DFT results

r2SCAN+rVV10 gives Cs₂HgSe₄Tl₂ in P1̄ a field gradient Vzz (Hg) of -68.7 ×10²¹ V/m², a field gradient's asymmetry (Hg) of 0.13, a quadrupole coupling size (Hg) of 643 MHz and a highest NQR line (Hg) of 323 MHz. r²SCAN predicts that GaHf₂Ir₅ in Pbam has a field gradient Vzz (Hf) of -4.60 ×10²¹ V/m², a field gradient's asymmetry (Hf) of 0.52, a quadrupole coupling size (Hf) of 375 MHz and a highest NQR line (Hf) of 78.0 MHz.